DFT results

Task: estimate the r2SCAN+rVV10 result for the reaction Ru(tmm)(CO)3 → C7H5O3Ru* + H* (by C-H scission; Ru(tmm)(CO)3 = tricarbonyl(trimethylenemethane)ruthenium) at a full inhibitor layer of benzaldehyde (bound by benzaldehyde → C7H5O* + ½ H2; 2.5 per nm²) on bare Ru(0001) surface (1.57 nm² surface unit cell) (remark: the inhibitors move aside, over an unknown barrier).
Answer: length of the reacting C–H bond in the transition-state structure 1.64 Å, length of the reacting H–Ru bond in the transition-state structure 1.61 Å and length of the reacting C–Ru bond in the transition-state structure 2.42 Å